As measured, TaC (phase not stated) has a mean surface energy of 1.29 J/m² (1373 K). When a (110) slab of zinc-blende tantalum monocarbide (8.5 Å thin film) is calculated with PET-MAD-S 1.6 (machine-learned potential), the surface energy is 2.5 J m-2. When As$_\text{C}$[0] in Nb$_{2}$CAs MAX phase (P6$_{3}$/mmc, hexagonal) (32-atom cell, chemical potentials of the pure elements) is calculated with DFT (PBEsol), the defect formation energy is 2.3 eV. We ran HSE06@PBE on LuNaSSe (I4$_{1}$md, tetragonal) and found that its calculated smallest direct gap is 2.915 eV. We ran revPBE on a (0001) slab of Rh$_{3}$Si$_{2}$ (P-3m1, trigonal) (15.1 Å thin film) (remark: doubtful: it includes the strain energy of another functional's geometry) and found that its surface energy is 1.6 J m-2. When europium hexaboride (Pm-3m, cubic) is calculated with r2SCAN meta-GGA, the electronic DOS in a window of about ±0.4 eV centered on the Fermi energy is 0.713 states/eV per atom, the electron spin polarization in an energy window around E$_{F}$ is 93.97 % and the largest single-site spin moment (m$_{max}$) is 6.431 Bohr magnetons. When Ge2As2Te5 (P-3m1) is calculated with HSEsol, the calculated largest eigenvalue gap in the neighborhood of the Fermi level is 0.526 eV and the calculated electronic gap between occupied and empty levels is 0.526 eV. We ran MACE-MPA-0 (machine-learned potential) on ordered Sn$_{0.25}$Si$_{0.25}$Ge$_{0.5}$ (P3m1, trigonal) and found that its ΔH$_{f}$ is 0.1 eV/atom. We ran SevenNet-0 (machine-learned potential) on a (100) slab of ZrRuNiSi$_{2}$ (I-4m2, tetragonal) (3.8 Å thin film) and found that its surface energy is 1.7 J m-2. When a 2D sheet of ordered W$_{0.5}$Mo$_{0.5}$Te$_{1.5}$S$_{0.5}$ is calculated with DFT (PBE), the calculated band gap is 1.2 eV. We ran WC on Ga$_\text{In}$ in α-copper indium diselenide (1 of 8 replaced) (remark: doubtful: it includes the strain energy of another functional's geometry) and found that its ΔE$_{sub}$ is -0.1 eV. When a 2D sheet of ZrSeTe (P3m1, trigonal) (thickness of 3 layers) is calculated with WC (remark: doubtful), the work function is 5.0 eV. When disodium tellurite (P-3, trigonal) is calculated with DFT-LDA, the hole eff. mass (directional harmonic avg.) is 3.298 mₑ. When ordered In$_{0.5}$Ga$_{0.1}$Al$_{0.4}$P$_{0.4}$As$_{0.6}$ (Pm, monoclinic) is calculated with r2SCAN meta-GGA (remark: doubtful: it includes the strain energy of another functional's geometry), the mixing enthalpy with respect to Cm Ga$_{3}$Al$_{2}$P$_{2}$As$_{3}$ and Cm In$_{3}$Al$_{2}$P$_{2}$As$_{3}$ is 0.547 meV per atom. When a (110) film of Na2HgO2 (about 7 Å thick, with Pb for the outermost Hg) is calculated with HSE06 hybrid DFT, the VBM depth below vacuum is 5.1 eV. When a (001) slab of rock-salt zinc(II) oxide (Fm-3m, cubic) (8.5 Å thin film) is calculated with PBEsol+D3(BJ), the surface energy is 1.5 J m-2. When Sb$_\text{As}$ in Ga$_{2}$AsBi (R3m, rhombohedral) (1 of 13 replaced) is calculated with r2SCAN meta-GGA (remark: doubtful: it includes the strain energy of another functional's geometry), the ΔE$_{sub}$ is 0.2 eV. Experimentally, AlAs (F-43m) has an electron affinity of 3.5 eV (300 K). We ran PBE+D3 on a (110) slab of zinc-blende aluminum arsenide (6.0 Å thin film) and found that its conduction band minimum below the vacuum level is 5.1 eV. We ran DFT-LDA on RhCo$_{4}$ (Immm, orthorhombic) and found that its electronic DOS in a window of about ±0.4 eV centered on the Fermi energy is 1.460 states/eV per atom, its electron spin polarization in an energy window around E$_{F}$ is -22.34 % and its largest single-site spin moment (m$_{max}$) is 1.636 Bohr magnetons. When TiRhCoAl (P4mm, tetragonal) is calculated with MACE-MPA-0 (machine-learned potential), the lowest zone-center optical phonon frequency (negative if imaginary) is 145.3 1/cm. When Cd5ZnSSe5 (Cm) is calculated with rSCAN, the calculated largest eigenvalue gap in the neighborhood of the Fermi level is 1.014 eV and the calculated electronic gap between occupied and empty levels is 1.014 eV. We ran r2SCAN meta-GGA on AlInGaPSb$_{2}$ (P2$_{1}$, monoclinic) and found that its a is 6.071 angstrom, its cell parameter along the b axis is 6.062 angstrom and its unit cell dimension c is 9.546 angstrom. We ran DFT (PBEsol) on Mg2AgAu (P4/mmm) and found that its electronic DOS in a window of about ±0.4 eV centered on the Fermi energy is 0.287 states/eV per atom. When the (0001) surface of NiSi2 (P-3m1) (10.6 Å film) is calculated with DFT (PBEsol), the surface energy is 1.8 J m-2. We ran DFT (PBEsol) on SrCo$_{2}$P$_{2}$ (I4/mmm, tetragonal) and found that its electronic DOS in a window of about ±0.4 eV centered on the Fermi energy is 0.703 states/eV per atom, its electron spin polarization in an energy window around E$_{F}$ is 15.95 % and its largest single-site spin moment (m$_{max}$) is 0.335 Bohr magnetons.